Computed values

r2SCAN run on Al2GaP3 [I-4m2, #119] finished: C13 = 65.99 GPa, C33 = 138.6 GPa, C44 = 63.07 GPa, VRH Poisson's ratio = 0.258, HV (empirical estimate) = 7.852 GPa, longitudinal wave speed cL in a polycrystal = 7.366 km/s